DFT results

formula, space group, case, functional, remark, E_vac − EF [eV]
Co3PtNi2, -, "(001) surface slab, ~10 Å thick", r²SCAN, -, 4.64
Ni4Al, -, "(001) surface slab, ~7 Å thick", PBEsol, "doubtful: a missing or small moment may come from starting with too little spin, or none", 4.90
Sc2GeSe, R-3m, "(10-10) surface, 4.4 Å film", PBEsol, -, 3.65
cubic Nb4SbSe8, F-43m, "(001) facet, slab thickness = 15.8 Å", vdW-DF2, -, 5.07
SrGa2Al, Pnma, "(001) surface, 5.7 Å film", r²SCAN, doubtful, 3.41
monoclinic TiNbAl6, C2/m, "(010) facet, slab thickness = 3.8 Å", r²SCAN, -, 4.26
rhombohedral AgCu8, R-3, "(10-11) facet, slab thickness = 7.6 Å", r²SCAN, -, 4.37
orthorhombic Ag3GaAl2, Pmmn, "(010) facet, slab thickness = 17.5 Å", LDA, -, 4.29
SrAu2AgGe, Imm2, "(010) surface, 9.0 Å film", r2SCAN+D3(BJ)-ATM, -, 3.54
YAl, -, "(001) surface slab, ~11 Å thick", LDA, -, 3.63
trigonal NaLiTa2S4, P-3m1, "(11-20) facet, slab thickness = 8.3 Å", PBEsol, -, 3.71
YbTl3, Pm-3m, "(111) surface, 5.4 Å film", HSEsol, -, 3.61